1. 4H-SiC [P63mc], Ge on Si's site next to O on C's site, 4H polytype, charge +1, spin 1/2, on the hexagonal site of C and the quasi-cubic site of Si, about Cs symmetry, nucleus: C with 4 Si at 1.87 to 1.89 Å, 4.64 Å from the atom with the most spin: PBEsol on HSE06 geometries isotropic ¹³C hyperfine coupling constant 18.1 MHz, axial component b of the carbon-13 hyperfine tensor (A∥ = a + 2b) 1.73 MHz, spin-up minus spin-down electron count in the atom's Voronoi cell 0.019 electrons